First-principles data

## unsupported (011) nanosheet comprising 4 cationic layers of orthorhombic Pca21-ZrO₂, polar c axis, F⁻ adsorption on the positive face and F-for-O substitution on the negative face, 1 of each per 38 Å² surface cell
r2SCAN+rVV10 results
remark: not checked against measurements
mean bond length of fluorine with 2 cation neighbours on the negatively polarised face: 2.22 Å
average Bader charge of F bonded to 2 cations at the negative polar face: -0.80 e
mean bond length of oxygen with 2 cation neighbours on the negatively polarised face: 2.01 Å
average Bader charge of O bonded to 2 cations at the negative polar face: -1.26 e
mean bond length of oxygen with 3 cation neighbours on the negatively polarised face: 2.13 Å
average Bader charge of O bonded to 3 cations at the negative polar face: -1.31 e